First-principles data

the ligand redistribution SiF4(g) + SiH3N(CH3)2(g) → SiF3N(CH3)2(g) + SiH3F(g) was studied in transition-state theory with Eckart tunneling on r²SCAN-D4//ωB97X-D3(BJ) (remark: not checked against measurements), where its log10 of the bimolecular rate constant in cm³/(molecule·s) at 100 °C (high-pressure limit) equals -20.6, its log10 of the bimolecular rate constant in cm³/(molecule·s) at 200 °C (high-pressure limit) equals -19.5, its log10 of the bimolecular rate constant in cm³/(molecule·s) at 300 °C (high-pressure limit) equals -18.7 and its log10 of the bimolecular rate constant in cm³/(molecule·s) at 400 °C (high-pressure limit) equals -18.2.
Within transition-state theory with Eckart tunneling on ωB97M-V//ωB97X-D3(BJ), the gas-phase ligand exchange Al(CH3CH(CH3)O)(CH3)2 + SiH2Cl2 → Al(CH3CH(CH3)O)(CH3)Cl + SiH2ClCH3 (remark: not checked against measurements) is found to have a log10 of the bimolecular rate constant in cm³/(molecule·s) at 100 °C (high-pressure limit) of -26.2, a log10 of the bimolecular rate constant in cm³/(molecule·s) at 200 °C (high-pressure limit) of -24.1, a log10 of the bimolecular rate constant in cm³/(molecule·s) at 300 °C (high-pressure limit) of -22.7 and a log10 of the bimolecular rate constant in cm³/(molecule·s) at 400 °C (high-pressure limit) of -21.7.
Within transition-state theory with Eckart tunneling on PW6B95-D3(BJ)//ωB97X-D3(BJ), the gas-phase reaction Hf(CH3O)3Cp + cyclo[CH2SiH2CH2SiH2] → Hf(CH2SiH2CH2SiH2(cyclo[CHCHCHCHCH]))(CH3O)3 (second reactant: a molecular model of a carbosilane ring of two Si; surface modeled: a low-k organosilicate) (remark: not checked against measurements; another of the model's groups binds in the highest saddle, which may lie too low) is found to have a log10 of the bimolecular rate constant in cm³/(molecule·s) at 100 °C (high-pressure limit) of -39.8, a log10 of the bimolecular rate constant in cm³/(molecule·s) at 200 °C (high-pressure limit) of -34.8, a log10 of the bimolecular rate constant in cm³/(molecule·s) at 300 °C (high-pressure limit) of -31.5 and a log10 of the bimolecular rate constant in cm³/(molecule·s) at 400 °C (high-pressure limit) of -29.2.
Within transition-state theory with Eckart tunneling on r²SCAN-D4//ωB97X-D3(BJ), the gas-phase abstraction reaction of H atoms with WOCl4 to give WOCl3 and HCl (remark: not checked against measurements; strong spin-orbit coupling is left out) is found to have a log10 of the bimolecular rate constant in cm³/(molecule·s) at 100 °C (high-pressure limit) of -8.9, a log10 of the bimolecular rate constant in cm³/(molecule·s) at 200 °C (high-pressure limit) of -9.0, a log10 of the bimolecular rate constant in cm³/(molecule·s) at 300 °C (high-pressure limit) of -9.1 and a log10 of the bimolecular rate constant in cm³/(molecule·s) at 400 °C (high-pressure limit) of -9.1.
the gas-phase oxidative addition Ni(CO)3 + CH3CH2I → Ni(C2H5)I(CO)3 was studied in transition-state theory with Eckart tunneling on CCSD(T)//ωB97X-D3(BJ) (remark: the same calculation in ωB97M-V missed its lab check on rates; may be far slower at low pressure; backside and radical paths weren't searched; its basis overbinds saddles with such heavy atoms, so the barrier is probably too low), where its log10 of the bimolecular rate constant in cm³/(molecule·s) at 100 °C (high-pressure limit) equals -24.7, its log10 of the bimolecular rate constant in cm³/(molecule·s) at 200 °C (high-pressure limit) equals -22.6, its log10 of the bimolecular rate constant in cm³/(molecule·s) at 300 °C (high-pressure limit) equals -21.2 and its log10 of the bimolecular rate constant in cm³/(molecule·s) at 400 °C (high-pressure limit) equals -20.1.
the gas-phase reaction Ru(C2H5)Cp(CO)2 + SiH(OSiH3)3 → Ru(Si(OSiH3)3)Cp(CO)2 + C2H6 (second reactant: a molecular model of a hydride; surface modeled: silica) was studied in transition-state theory with Eckart tunneling on PW6B95-D3(BJ)//ωB97X-D3(BJ) (remark: not checked against measurements; part of the path wasn't followed, so the barrier may be higher; a far lower saddle may exist), where its log10 of the bimolecular rate constant in cm³/(molecule·s) at 100 °C (high-pressure limit) equals -32.3, its log10 of the bimolecular rate constant in cm³/(molecule·s) at 200 °C (high-pressure limit) equals -28.8, its log10 of the bimolecular rate constant in cm³/(molecule·s) at 300 °C (high-pressure limit) equals -26.5 and its log10 of the bimolecular rate constant in cm³/(molecule·s) at 400 °C (high-pressure limit) equals -24.8.
the gas-phase ligand exchange AlH(CH3)2 + SiH3N(CH3)2 → AlH(N(CH3)2)(CH3) + SiH3CH3 was studied in transition-state theory with Eckart tunneling on CCSD(T)//ωB97X-D3(BJ) (remark: not checked against measurements; overstated, as the saddle lies below the reactants), where its log10 of the bimolecular rate constant in cm³/(molecule·s) at 100 °C (high-pressure limit) equals -18.6, its log10 of the bimolecular rate constant in cm³/(molecule·s) at 200 °C (high-pressure limit) equals -18.2, its log10 of the bimolecular rate constant in cm³/(molecule·s) at 300 °C (high-pressure limit) equals -17.8 and its log10 of the bimolecular rate constant in cm³/(molecule·s) at 400 °C (high-pressure limit) equals -17.5.
Within transition-state theory with Eckart tunneling on PBE0-D3(BJ)//ωB97X-D3(BJ), the gas-phase reaction Si(CH3)2(N(CH3)2)2 + Si(OCH3)(OSiH3)3 → Si(CH3)2(N(CH3)2)(OSi(OSiH3)3) + N(CH3)3 (second reactant: a molecular model of a methoxy group; surface modeled: silica) (remark: not checked against measurements) is found to have a log10 of the bimolecular rate constant in cm³/(molecule·s) at 100 °C (high-pressure limit) of -56.1, a log10 of the bimolecular rate constant in cm³/(molecule·s) at 200 °C (high-pressure limit) of -48.1, a log10 of the bimolecular rate constant in cm³/(molecule·s) at 300 °C (high-pressure limit) of -42.8 and a log10 of the bimolecular rate constant in cm³/(molecule·s) at 400 °C (high-pressure limit) of -39.0.
the gas-phase oxygen transfer PtCl2(CO) + N2O → PtOCl2(CO) + N2 was studied in transition-state theory with Eckart tunneling on r²SCAN-D4//ωB97X-D3(BJ) (remark: the same calculation in ωB97M-V missed its lab check on rates; needs a change of spin, so may be far slower; strong spin-orbit coupling is left out), where its log10 of the HPL rate coefficient (cm³ molecule⁻¹ s⁻¹) on the singlet PES at 100 °C equals -25.8, its log10 of the HPL rate coefficient (cm³ molecule⁻¹ s⁻¹) on the singlet PES at 200 °C equals -23.0, its log10 of the HPL rate coefficient (cm³ molecule⁻¹ s⁻¹) on the singlet PES at 300 °C equals -21.2 and its log10 of the HPL rate coefficient (cm³ molecule⁻¹ s⁻¹) on the singlet PES at 400 °C equals -19.9.
the gas-phase reaction Hf(N(CH3)2)3Cp + Si(NH2)4 → Hf(NHSi(NH2)3)(N(CH3)2)3 + CpH (second reactant: a molecular model of an amino group; surface modeled: silicon nitride) was studied in transition-state theory with Eckart tunneling on PW6B95-D3(BJ)//ωB97X-D3(BJ) (remark: not checked against measurements; another of the model's groups binds in the highest saddle, which may lie too low), where its log10 of the bimolecular rate constant in cm³/(molecule·s) at 100 °C (high-pressure limit) equals -25.8, its log10 of the bimolecular rate constant in cm³/(molecule·s) at 200 °C (high-pressure limit) equals -23.9, its log10 of the bimolecular rate constant in cm³/(molecule·s) at 300 °C (high-pressure limit) equals -22.6 and its log10 of the bimolecular rate constant in cm³/(molecule·s) at 400 °C (high-pressure limit) equals -21.7.
Within transition-state theory with Eckart tunneling on r²SCAN-D4//ωB97X-D3(BJ), the gas-phase reaction MoO2Br2 + SiCl(OSiH3)3 → MoO(OSi(OSiH3)3)Br2Cl (second reactant: a molecular model of a chloride; surface modeled: silica) (remark: not checked against measurements; another of the model's groups binds in the highest saddle, which may lie too low) is found to have a log10 of the bimolecular rate constant in cm³/(molecule·s) at 100 °C (high-pressure limit) of -28.5, a log10 of the bimolecular rate constant in cm³/(molecule·s) at 200 °C (high-pressure limit) of -26.3, a log10 of the bimolecular rate constant in cm³/(molecule·s) at 300 °C (high-pressure limit) of -24.8 and a log10 of the bimolecular rate constant in cm³/(molecule·s) at 400 °C (high-pressure limit) of -23.7.
Within transition-state theory with Eckart tunneling on r²SCAN-D4//ωB97X-D3(BJ), the gas-phase silylation Zn(CH3)2 + SiH4 → Zn(SiH3)(CH3) + CH4 (remark: not checked against measurements) is found to have a log10 of the bimolecular rate constant in cm³/(molecule·s) at 100 °C (high-pressure limit) of -32.8, a log10 of the bimolecular rate constant in cm³/(molecule·s) at 200 °C (high-pressure limit) of -28.5, a log10 of the bimolecular rate constant in cm³/(molecule·s) at 300 °C (high-pressure limit) of -25.6 and a log10 of the bimolecular rate constant in cm³/(molecule·s) at 400 °C (high-pressure limit) of -23.5.
Within transition-state theory with Eckart tunneling on ωB97M-V//ωB97X-D3(BJ), the gas-phase insertion Si(CH3)3(N(CH3)2) + SiH2 → CH3N(CH3)Si(CH3)2SiH2CH3 (remark: this method missed its lab check on rates; may be far slower at low pressure) is found to have a log10 of the bimolecular rate constant in cm³/(molecule·s) at 100 °C (high-pressure limit) of -19.7, a log10 of the bimolecular rate constant in cm³/(molecule·s) at 200 °C (high-pressure limit) of -18.8, a log10 of the bimolecular rate constant in cm³/(molecule·s) at 300 °C (high-pressure limit) of -18.1 and a log10 of the bimolecular rate constant in cm³/(molecule·s) at 400 °C (high-pressure limit) of -17.6.
the gas-phase abstraction reaction of H atoms with In(CH3)3 to give In(CH2)(CH3)2 and H2 was studied in transition-state theory with Eckart tunneling on PW6B95-D3(BJ)//ωB97X-D3(BJ), where its log10 of the bimolecular rate constant in cm³/(molecule·s) at 100 °C (high-pressure limit) equals -13.8, its log10 of the bimolecular rate constant in cm³/(molecule·s) at 200 °C (high-pressure limit) equals -13.1, its log10 of the bimolecular rate constant in cm³/(molecule·s) at 300 °C (high-pressure limit) equals -12.6 and its log10 of the bimolecular rate constant in cm³/(molecule·s) at 400 °C (high-pressure limit) equals -12.3.
Within transition-state theory with Eckart tunneling on ωB97M-V//ωB97X-D3(BJ), the gas-phase abstraction Cu(iPr-amd) + H → Cu(CH3CH(CH3)NC(CH3)NC(CH3)CH3) + H2 (iPr-amd: N,N'-diisopropylacetamidinate) (remark: not checked against measurements; in ωB97M-V at 300 °C it's limited by collisions, so only an upper bound; overstated, as the saddle lies below the reactants) is found to have a log10 of the bimolecular rate constant in cm³/(molecule·s) at 100 °C (high-pressure limit) of -8.7, a log10 of the bimolecular rate constant in cm³/(molecule·s) at 200 °C (high-pressure limit) of -8.6, a log10 of the bimolecular rate constant in cm³/(molecule·s) at 300 °C (high-pressure limit) of -8.6 and a log10 of the bimolecular rate constant in cm³/(molecule·s) at 400 °C (high-pressure limit) of -8.5.
Within transition-state theory with Eckart tunneling on r²SCAN-D4//ωB97X-D3(BJ), the gas-phase reaction Si(CH3)2(N(CH3)2)2 + Si(NH2)4 → Si(CH3)2(N(CH3)2)(NHSi(NH2)3) + HN(CH3)2 (second reactant: a molecular model of an amino group; surface modeled: silicon nitride) (remark: not checked against measurements) is found to have a log10 of the bimolecular rate constant in cm³/(molecule·s) at 100 °C (high-pressure limit) of -34.8, a log10 of the bimolecular rate constant in cm³/(molecule·s) at 200 °C (high-pressure limit) of -30.9, a log10 of the bimolecular rate constant in cm³/(molecule·s) at 300 °C (high-pressure limit) of -28.4 and a log10 of the bimolecular rate constant in cm³/(molecule·s) at 400 °C (high-pressure limit) of -26.6.
Within transition-state theory with Eckart tunneling on PW6B95-D3(BJ)//ωB97X-D3(BJ), the gas-phase abstraction Ru(EtCp)(dmpd) + H → Ru(CH3C(CH2)CHC(CH2)CH2)(EtCp) + H2 (dmpd: 2,4-dimethylpentadienyl) (remark: not checked against measurements) is found to have a log10 of the bimolecular rate constant in cm³/(molecule·s) at 100 °C (high-pressure limit) of -12.9, a log10 of the bimolecular rate constant in cm³/(molecule·s) at 200 °C (high-pressure limit) of -12.5, a log10 of the bimolecular rate constant in cm³/(molecule·s) at 300 °C (high-pressure limit) of -12.2 and a log10 of the bimolecular rate constant in cm³/(molecule·s) at 400 °C (high-pressure limit) of -11.9.
the ligand redistribution Ti(CH3)Cl3(g) + Si2H6(g) → TiH(CH3)Cl2(g) + SiH3SiH2Cl(g) was studied in transition-state theory with Eckart tunneling on r²SCAN-D4//ωB97X-D3(BJ) (remark: not checked against measurements), where its log10 of the bimolecular rate constant in cm³/(molecule·s) at 100 °C (high-pressure limit) equals -30.3, its log10 of the bimolecular rate constant in cm³/(molecule·s) at 200 °C (high-pressure limit) equals -27.0, its log10 of the bimolecular rate constant in cm³/(molecule·s) at 300 °C (high-pressure limit) equals -24.8 and its log10 of the bimolecular rate constant in cm³/(molecule·s) at 400 °C (high-pressure limit) equals -23.3.
the gas-phase ligand exchange Ru(EtCp)(dmpd) + AlH3 → RuH(dmpd) + AlH2(EtCp) (dmpd: 2,4-dimethylpentadienyl) was studied in transition-state theory with Eckart tunneling on ωB97M-V//ωB97X-D3(BJ) (remark: not checked against measurements; in ωB97M-V at 300 °C it's limited by the products' separation, so only an upper bound; one step's saddle wasn't found in DFT), where its log10 of the bimolecular rate constant in cm³/(molecule·s) at 100 °C (high-pressure limit) equals -37.1, its log10 of the bimolecular rate constant in cm³/(molecule·s) at 200 °C (high-pressure limit) equals -30.5, its log10 of the bimolecular rate constant in cm³/(molecule·s) at 300 °C (high-pressure limit) equals -26.3 and its log10 of the bimolecular rate constant in cm³/(molecule·s) at 400 °C (high-pressure limit) equals -23.3.
the gas-phase reaction SiH2I2 + HCl → SiHClI2 + H2 was studied in transition-state theory with Eckart tunneling on CCSD(T)//ωB97X-D3(BJ) (remark: the same calculation in ωB97M-V missed its lab check on rates; its basis overbinds saddles with such heavy atoms, so the barrier is probably too low), where its log10 of the bimolecular rate constant in cm³/(molecule·s) at 100 °C (high-pressure limit) equals -36.1, its log10 of the bimolecular rate constant in cm³/(molecule·s) at 200 °C (high-pressure limit) equals -31.2, its log10 of the bimolecular rate constant in cm³/(molecule·s) at 300 °C (high-pressure limit) equals -27.9 and its log10 of the bimolecular rate constant in cm³/(molecule·s) at 400 °C (high-pressure limit) equals -25.6.
the gas-phase abstraction reaction of H atoms with SiHF3 to give SiF3 and H2 was studied in transition-state theory with Eckart tunneling on CCSD(T)//ωB97X-D3(BJ) (remark: this method's rates of abstraction were about tenfold off measurements), where its log10 of the bimolecular rate constant in cm³/(molecule·s) at 100 °C (high-pressure limit) equals -15.3, its log10 of the bimolecular rate constant in cm³/(molecule·s) at 200 °C (high-pressure limit) equals -14.3, its log10 of the bimolecular rate constant in cm³/(molecule·s) at 300 °C (high-pressure limit) equals -13.6 and its log10 of the bimolecular rate constant in cm³/(molecule·s) at 400 °C (high-pressure limit) equals -13.0.
Within transition-state theory with Eckart tunneling on PW6B95-D3(BJ)//ωB97X-D3(BJ), the gas-phase silylation SiHCl3 + SiHCl3 → Si2Cl6 + H2 (remark: not checked against measurements) is found to have a log10 of the bimolecular rate constant in cm³/(molecule·s) at 100 °C (high-pressure limit) of -53.8, a log10 of the bimolecular rate constant in cm³/(molecule·s) at 200 °C (high-pressure limit) of -45.7, a log10 of the bimolecular rate constant in cm³/(molecule·s) at 300 °C (high-pressure limit) of -40.3 and a log10 of the bimolecular rate constant in cm³/(molecule·s) at 400 °C (high-pressure limit) of -36.5.
Within transition-state theory with Eckart tunneling on r²SCAN-D4//ωB97X-D3(BJ), the homogeneous gas reaction MoF5 + CH3 → MoF4 + CH3F (abstraction route) (remark: not checked against measurements) is found to have a log10 of the bimolecular rate constant in cm³/(molecule·s) at 100 °C (high-pressure limit) of -14.3, a log10 of the bimolecular rate constant in cm³/(molecule·s) at 200 °C (high-pressure limit) of -13.9, a log10 of the bimolecular rate constant in cm³/(molecule·s) at 300 °C (high-pressure limit) of -13.6 and a log10 of the bimolecular rate constant in cm³/(molecule·s) at 400 °C (high-pressure limit) of -13.4.
the gas-phase insertion WF6 + SiF2 → W(SiF3)F5 was studied in transition-state theory with Eckart tunneling on ωB97M-V//ωB97X-D3(BJ) (ωB97X-V for some structures) (remark: this method missed its lab check on rates; may be far slower at low pressure), where its log10 of the bimolecular rate constant in cm³/(molecule·s) at 100 °C (high-pressure limit) equals -22.1, its log10 of the bimolecular rate constant in cm³/(molecule·s) at 200 °C (high-pressure limit) equals -20.3, its log10 of the bimolecular rate constant in cm³/(molecule·s) at 300 °C (high-pressure limit) equals -19.2 and its log10 of the bimolecular rate constant in cm³/(molecule·s) at 400 °C (high-pressure limit) equals -18.4.
the gas-phase abstraction Pt(MeCp)(CH3)3 + H → Pt(cyclo[C(CH2)CHCHCHCH])(CH3)3 + H2 was studied in transition-state theory with Eckart tunneling on r²SCAN-D4//ωB97X-D3(BJ) (remark: not checked against measurements), where its log10 of the bimolecular rate constant in cm³/(molecule·s) at 100 °C (high-pressure limit) equals -10.6, its log10 of the bimolecular rate constant in cm³/(molecule·s) at 200 °C (high-pressure limit) equals -10.6, its log10 of the bimolecular rate constant in cm³/(molecule·s) at 300 °C (high-pressure limit) equals -10.5 and its log10 of the bimolecular rate constant in cm³/(molecule·s) at 400 °C (high-pressure limit) equals -10.5.
Within transition-state theory with Eckart tunneling on r²SCAN-D4//ωB97X-D3(BJ), the silylation channel of the gas-phase MoOCl3 + SiH4 reaction leading to MoO(SiH3)Cl2 + HCl (remark: not checked against measurements) is found to have a log10 of the bimolecular rate constant in cm³/(molecule·s) at 100 °C (high-pressure limit) of -27.6, a log10 of the bimolecular rate constant in cm³/(molecule·s) at 200 °C (high-pressure limit) of -24.5, a log10 of the bimolecular rate constant in cm³/(molecule·s) at 300 °C (high-pressure limit) of -22.5 and a log10 of the bimolecular rate constant in cm³/(molecule·s) at 400 °C (high-pressure limit) of -21.0.
Within transition-state theory with Eckart tunneling on PW6B95-D3(BJ)//ωB97X-D3(BJ), the gas-phase abstraction Al(CH3)2Cl + CH3 → Al(CH3)2 + CH3Cl is found to have a log10 of the bimolecular rate constant in cm³/(molecule·s) at 100 °C (high-pressure limit) of -32.1, a log10 of the bimolecular rate constant in cm³/(molecule·s) at 200 °C (high-pressure limit) of -28.0, a log10 of the bimolecular rate constant in cm³/(molecule·s) at 300 °C (high-pressure limit) of -25.3 and a log10 of the bimolecular rate constant in cm³/(molecule·s) at 400 °C (high-pressure limit) of -23.5.
the gas-phase reaction TiBr4 + N2H4 → Ti(NH2NH)Br3 + HBr was studied in transition-state theory with Eckart tunneling on PW6B95-D3(BJ)//ωB97X-D3(BJ) (remark: the same calculation in ωB97M-V missed its lab check on rates; one step's saddle wasn't found in DFT), where its log10 of the bimolecular rate constant in cm³/(molecule·s) at 100 °C (high-pressure limit) equals -13.5, its log10 of the bimolecular rate constant in cm³/(molecule·s) at 200 °C (high-pressure limit) equals -13.6, its log10 of the bimolecular rate constant in cm³/(molecule·s) at 300 °C (high-pressure limit) equals -13.6 and its log10 of the bimolecular rate constant in cm³/(molecule·s) at 400 °C (high-pressure limit) equals -13.6.
the gas-phase reaction MoOF4 + SiH(NH2)3 → MoH(O)F3 + SiF(NH2)3 (second reactant: a molecular model of a hydride on nitride; surface modeled: silicon nitride) was studied in transition-state theory with Eckart tunneling on ωB97M-V//ωB97X-D3(BJ) (remark: not checked against measurements; another of the model's groups binds in the highest saddle, which may lie too low), where its log10 of the bimolecular rate constant in cm³/(molecule·s) at 100 °C (high-pressure limit) equals -19.8, its log10 of the bimolecular rate constant in cm³/(molecule·s) at 200 °C (high-pressure limit) equals -19.1, its log10 of the bimolecular rate constant in cm³/(molecule·s) at 300 °C (high-pressure limit) equals -18.6 and its log10 of the bimolecular rate constant in cm³/(molecule·s) at 400 °C (high-pressure limit) equals -18.3.
Within transition-state theory with Eckart tunneling on ωB97M-V//ωB97X-D3(BJ), the gas-phase addition MoO2I2 + SiH4 → MoO(SiH3)(OH)I2 (remark: not checked against measurements; may be far slower at low pressure) is found to have a log10 of the bimolecular rate constant in cm³/(molecule·s) at 100 °C (high-pressure limit) of -37.3, a log10 of the bimolecular rate constant in cm³/(molecule·s) at 200 °C (high-pressure limit) of -32.3, a log10 of the bimolecular rate constant in cm³/(molecule·s) at 300 °C (high-pressure limit) of -29.0 and a log10 of the bimolecular rate constant in cm³/(molecule·s) at 400 °C (high-pressure limit) of -26.6.
the gas-phase reaction Ru(chd)(CO)2 + Si(OH)2(OSiH3)2 → RuH(OSi(OH)(OSiH3)2)(chd)(CO)2 (second reactant: a molecular model of a geminal silanol; surface modeled: silica; chd: 1,3-cyclohexadiene) was studied in transition-state theory with Eckart tunneling on PW6B95-D3(BJ)//ωB97X-D3(BJ) (remark: not checked against measurements), where its log10 of the bimolecular rate constant in cm³/(molecule·s) at 100 °C (high-pressure limit) equals -26.5, its log10 of the bimolecular rate constant in cm³/(molecule·s) at 200 °C (high-pressure limit) equals -24.7, its log10 of the bimolecular rate constant in cm³/(molecule·s) at 300 °C (high-pressure limit) equals -23.4 and its log10 of the bimolecular rate constant in cm³/(molecule·s) at 400 °C (high-pressure limit) equals -22.5.
the gas-phase reaction SiH(CH3)3 + HI → SiI(CH3)3 + H2 was studied in transition-state theory with Eckart tunneling on PBE0-D3(BJ)//ωB97X-D3(BJ) (remark: the same calculation in ωB97M-V missed its lab check on rates), where its log10 of the bimolecular rate constant in cm³/(molecule·s) at 100 °C (high-pressure limit) equals -28.0, its log10 of the bimolecular rate constant in cm³/(molecule·s) at 200 °C (high-pressure limit) equals -24.8, its log10 of the bimolecular rate constant in cm³/(molecule·s) at 300 °C (high-pressure limit) equals -22.7 and its log10 of the bimolecular rate constant in cm³/(molecule·s) at 400 °C (high-pressure limit) equals -21.2.